Calculated properties

Within DFT (r2SCAN), Y4IrSe2S (Imma, #74) is found to have an electron occupation of the 4d subshell per yttrium atom of 2.0, an Y 4d-band center vs. E_F (occupied states) of -3.23 eV, an electron occupation of the 5d subshell per iridium atom of 8.1, an Ir 5d-band center vs. E_F (occupied states) of -2.66 eV, an electron occupation of the 4p subshell per selenium atom of 4.7 and a Se 4p-band center vs. E_F (occupied states) of -4.47 eV.

Within DFT (r2SCAN), CaCo2Ga2B (P4/mmm) is found to have an electron occupation of the 2p subshell per boron atom of 2.6 and a B 2p-band center vs. E_F (occupied states) of -3.58 eV.

Within DFT (r2SCAN), Cu2Au5Ga (I4/mmm, #139) is found to have an electron occupation of the 3d subshell per copper atom of 9.8, a Cu 3d-band center vs. E_F (occupied states) of -2.49 eV, an electron occupation of the 5d subshell per gold atom of 9.7, an Au 5d-band center vs. E_F (occupied states) of -4.78 eV, an electron occupation of the 4s subshell per gallium atom of 1.5 and a Ga 4s-band center vs. E_F (occupied states) of -6.60 eV.

Gd3BiRh4O14 (R-3m, #166) was studied in DFT (r2SCAN), where its electron occupation of the 5d subshell per gadolinium atom equals 1.1, its Gd 5d-band center vs. E_F (occupied states) equals -4.26 eV, its electron occupation of the 4f subshell per gadolinium atom equals 7.1, its Gd 4f-band center vs. E_F (occupied states) equals -3.49 eV, its electron occupation of the 6s subshell per bismuth atom equals 1.7 and its Bi 6s-band center vs. E_F (occupied states) equals -9.06 eV.

Within DFT (r2SCAN), Zr4CSb2P (P-3m1) is found to have an electron occupation of the 4d subshell per zirconium atom of 3.1, an electron occupation of the 2p subshell per carbon atom of 3.3, a C 2p-band center vs. E_F (occupied states) of -2.84 eV, an electron occupation of the 5s subshell per antimony atom of 1.5, a Sb 5s-band center vs. E_F (occupied states) of -9.54 eV and an electron occupation of the 5p subshell per antimony atom of 3.6.

La2Pt2Cu (Immm, #71) was studied in DFT (r2SCAN), where its electron occupation of the 3d subshell per copper atom equals 9.7 and its Cu 3d-band center vs. E_F (occupied states) equals -2.74 eV.

Within DFT (r2SCAN), MgPt5Ag2 (I4/mmm, #139) is found to have an electron occupation of the 5d subshell per platinum atom of 9.1, a Pt 5d-band center vs. E_F (occupied states) of -3.08 eV, an electron occupation of the 4d subshell per silver atom of 9.8 and an Ag 4d-band center vs. E_F (occupied states) of -4.50 eV.

La2ScNiIr2Sn3 (Amm2) was studied in DFT (r2SCAN), where its electron occupation of the 5p subshell per tin atom equals 2.8 and its Sn 5p-band center vs. E_F (occupied states) equals -3.06 eV.

Sr3Ag4Sn7 (C2/m, #12) was studied in DFT (r2SCAN), where its electron occupation of the 4d subshell per silver atom equals 9.8, its Ag 4d-band center vs. E_F (occupied states) equals -5.20 eV, its electron occupation of the 5s subshell per tin atom equals 1.6, its Sn 5s-band center vs. E_F (occupied states) equals -7.22 eV, its electron occupation of the 5p subshell per tin atom equals 3.1 and its Sn 5p-band center vs. E_F (occupied states) equals -2.69 eV.

La3Pd2Zn9 (Immm, #71) was studied in DFT (r2SCAN), where its electron occupation of the 3d subshell per zinc atom equals 10 and its Zn 3d-band center vs. E_F (occupied states) equals -7.42 eV.

Within DFT (r2SCAN), ZrTa3C4 (Pm-3m, #221) is found to have an electron occupation of the 4d subshell per zirconium atom of 2.9, an electron occupation of the 5d subshell per tantalum atom of 3.6, an electron occupation of the 2p subshell per carbon atom of 3.4 and a C 2p-band center vs. E_F (occupied states) of -4.52 eV.

Pd4AuZn5 (P4/mmm, #123) was studied in DFT (r2SCAN), where its electron occupation of the 4d subshell per palladium atom equals 9.6, its Pd 4d-band center vs. E_F (occupied states) equals -3.39 eV, its electron occupation of the 5d subshell per gold atom equals 9.8, its Au 5d-band center vs. E_F (occupied states) equals -5.15 eV, its electron occupation of the 3d subshell per zinc atom equals 10 and its Zn 3d-band center vs. E_F (occupied states) equals -7.61 eV.

Y3CSe (C2/c, #15) was studied in DFT (r2SCAN), where its electron occupation of the 4d subshell per yttrium atom equals 1.9, its Y 4d-band center vs. E_F (occupied states) equals -2.37 eV, its electron occupation of the 2p subshell per carbon atom equals 3.4, its C 2p-band center vs. E_F (occupied states) equals -2.14 eV, its electron occupation of the 4p subshell per selenium atom equals 4.6 and its Se 4p-band center vs. E_F (occupied states) equals -4.58 eV.

GdNiGe3 (Cmmm, #65) was studied in DFT (r2SCAN), where its electron occupation of the 4s subshell per germanium atom equals 1.4, its Ge 4s-band center vs. E_F (occupied states) equals -9.09 eV, its electron occupation of the 4p subshell per germanium atom equals 2.8 and its Ge 4p-band center vs. E_F (occupied states) equals -3.64 eV.

Within r²SCAN+rVV10, C6H10O3 (C2/c, #15) is found to have an electron occupation of the 2p subshell per carbon atom of 2.8, an occupied C 2p band centre relative to the VBM of -3.96 eV, an electron occupation of the 1s subshell per hydrogen atom of 0.7, an occupied H 1s band centre relative to the VBM of -4.61 eV, an electron occupation of the 2p subshell per oxygen atom of 4.7 and an occupied O 2p band centre relative to the VBM of -3.51 eV.

Within r²SCAN+rVV10, Na3Tl3AgCl8 (C2/m, #12) is found to have an electron occupation of the 6s subshell per thallium atom of 1.9, an occupied Tl 6s band centre relative to the VBM of -3.19 eV, an electron occupation of the 6p subshell per thallium atom of 0.8, an electron occupation of the 4d subshell per silver atom of 9.5, an occupied Ag 4d band centre relative to the VBM of -3.12 eV and an electron occupation of the 3p subshell per chlorine atom of 5.6.

Within DFT (r2SCAN), Ba2RhHfO6 (Fm-3m, #225) is found to have an electron occupation of the 2p subshell per oxygen atom of 5.1 and an O 2p-band center vs. E_F (occupied states) of -3.08 eV.

LaRu3Si2 (P6/mmm, #191) was studied in DFT (r2SCAN), where its electron occupation of the 5d subshell per lanthanum atom equals 2.0, its La 5d-band center vs. E_F (occupied states) equals -2.29 eV, its electron occupation of the 4f subshell per lanthanum atom equals 0.2, its La 4f-band center vs. E_F (occupied states) equals -1.45 eV, its electron occupation of the 4d subshell per ruthenium atom equals 7.5 and its Ru 4d-band center vs. E_F (occupied states) equals -2.46 eV.

La4ScTe5 (R-3m, #166) was studied in r²SCAN+rVV10, where its electron occupation of the 5d subshell per lanthanum atom equals 2.2, its electron occupation of the 4f subshell per lanthanum atom equals 0.2, its La 4f-band center vs. E_F (occupied states) equals -1.96 eV, its electron occupation of the 3d subshell per scandium atom equals 1.9, its Sc 3d-band center vs. E_F (occupied states) equals -2.52 eV and its electron occupation of the 5s subshell per tellurium atom equals 1.6.

Within r²SCAN+rVV10, C4H10N4O6 (P21/c, #14) is found to have an electron occupation of the 2p subshell per carbon atom of 1.6, an occupied C 2p band centre relative to the VBM of -5.88 eV, an electron occupation of the 1s subshell per hydrogen atom of 0.5, an occupied H 1s band centre relative to the VBM of -7.45 eV, an electron occupation of the 2p subshell per oxygen atom of 4.6 and an occupied O 2p band centre relative to the VBM of -3.44 eV.

Rb4SrNp3O12 (Im-3m) was studied in r²SCAN+U, where its electron occupation of the 4p subshell per rubidium atom equals 5.9, its occupied Rb 4p band centre relative to the VBM equals -8.94 eV, its electron occupation of the 6d subshell per neptunium atom equals 1.7, its occupied Np 6d band centre relative to the VBM equals -2.91 eV, its electron occupation of the 5f subshell per neptunium atom equals 3.6 and its occupied Np 5f band centre relative to the VBM equals -1.31 eV.

Within r²SCAN+U+rVV10, Cs2CuMnI6 (I4/mmm) is found to have an electron occupation of the 5p subshell per iodine atom of 5.5 and an occupied I 5p band centre relative to the VBM of -1.76 eV.

LaAlSi2 (Pnma) was studied in DFT (r2SCAN), where its electron occupation of the 5d subshell per lanthanum atom equals 2.3, its La 5d-band center vs. E_F (occupied states) equals -2.79 eV, its electron occupation of the 4f subshell per lanthanum atom equals 0.2, its La 4f-band center vs. E_F (occupied states) equals -1.47 eV, its electron occupation of the 3p subshell per aluminum atom equals 1.9 and its Al 3p-band center vs. E_F (occupied states) equals -4.79 eV.

Within DFT (r2SCAN), LaNiSn3 (Pmn21, #31) is found to have an electron occupation of the 5d subshell per lanthanum atom of 2.3, a La 5d-band center vs. E_F (occupied states) of -2.81 eV, an electron occupation of the 4f subshell per lanthanum atom of 0.2, a La 4f-band center vs. E_F (occupied states) of -1.52 eV, an electron occupation of the 3d subshell per nickel atom of 8.9 and a Ni 3d-band center vs. E_F (occupied states) of -2.36 eV.